compound; symmetry; method; mass per unit volume [g/cm3]; ΔE vs. competing phases [meV atom⁻¹]; cohesive energy Ec [eV/atom]
RbBiO3; No. 148; r2SCAN; 6.19; -56; 3.57